According to CCSD(T)//ωB97X-D3(BJ), the gas-phase negative-ion formation process YCl + e⁻ → Cl⁻ + Y (remark: not checked against measurements; an atom's spin-orbit lowering may be too small) has a thermochemical reaction threshold ΔE(0 K) of 1.77 eV.

According to HSE06 ΔSCF on r2SCAN+rVV10 geometries, a C atom (bonded to 3 H and Al; one of 2 alike) of intact adsorbed AlMe2Cl on β-Si3N4(0001) with 6.0 NH2 and 6.0 NH per nm² (coverage 0.67 per nm²) (remark: not checked against measurements) has a C 1s core-electron binding energy shift (ΔCEBE) relative to C attached to 3 H and Al in an isolated (CH3)2AlCl molecule of -2.73 eV.

At the scalar-relativistic r2SCAN level, a pair of neutral Ca and Xe atoms in vacuum (lowest electronic state found, classical scattering, repulsive part of the potential, Ca projectile on a stationary Xe target, lab-frame energy) (remark: not checked against measurements) shows a −(1/N)(dE/dx)_n at E = 131 eV of 247 eV Å², a −(1/N)(dE/dx)_n at E = 392 eV of 427 eV Å², a −(1/N)(dE/dx)_n at E = 1305 eV of 693 eV Å² and a −(1/N)(dE/dx)_n at E = 3916 eV of 1030 eV Å².

According to TASK on r2SCAN+rVV10 geometries, a short-circuited W(110)/Hf0.5Zr0.5O2(001)/W(110) capacitor with a polar Pca2_1 film (8 cation planes thick, ordered alloy, bcc W strained to fit the film, abrupt single-domain model, polarization counted from cubic fluorite, with 1/2 O removed and 1/2 F added for each outermost cation at its top interface, at the bottom electrode) (remark: the same calculation in r2SCAN+rVV10 missed its lab check; includes any change in the interface's bonding) has a ΔΦB for electrons (P away from electrode − P toward electrode) of -0.29 eV.

According to rev-vdW-DF2, the reaction cyclo[C(C)CHCHC(CC)CHCH]* + O* → cyclo[C(C)CCHC(CC)CHCH]* + OH* on Ru(0001) (remark: this method missed its lab check; the barrier may be too low, as DFT didn't follow the whole path) has an activation energy relative to the separately adsorbed reactants of 1.96 eV.

At the optB88-vdW//rev-vdW-DF2 level, CF2C(O)CC(CF3)O(a) → CF3C(O)CC(CF)O(a) + F(a) on the Cu(111) facet (remark: not checked against measurements) shows a reaction energy relative to isolated adsorbed species, without coadsorbate interactions of 0.00 eV.

At the r²SCAN level, B at the coincidence interface of Rh(111) with Ta-terminated WC-type TaN(0001) (one solute atom per 1.00 nm², matched at 16:13 surface cells, rotated by 13.9°, TaN strained by 1.5% and 1.5%) (remark: this method missed its lab check; an idealized interface, with no sites tried inside the TaN; the host has moments that may be an artifact; the conductor would break within itself first) shows a free-surface minus interface segregation energy per solute atom (Rice-Wang, negative = embrittling), with the solute on the Rh fracture surface of -0.07 eV and a ΔW_sep (solute on the Rh fracture surface) of -0.01 J m⁻².

According to r2SCAN ΔSCF on r2SCAN+rVV10 geometries, a surface W atom (bonded to 10 W, and to I of the adsorbate; level with the adsorbate-free surface's top heavy atom; one of 3 alike) beside reacted EtI (split into C2H5 (on W) and I (on W)) on bare W(110) (coverage 0.88 per nm²) (remark: its lab check passed, but had no case like this; other products may be lower) has a W 4f7/2 core-level binding energy (CLBE, Fermi-level reference, aligned to one measured peak) of 31.17 eV, a W 4f7/2 relative binding energy (substrate line set to zero) of -0.22 eV, a W 4f7/2 initial-state shift vs. the substrate line of -0.02 eV and a W 4f7/2 final-state shift vs. the substrate line of -0.20 eV.